formula; theory; ΔE vs. initial structure [eV]
Si: silicon with 3 O added, structure e5c5d4; PBEsol; -0.51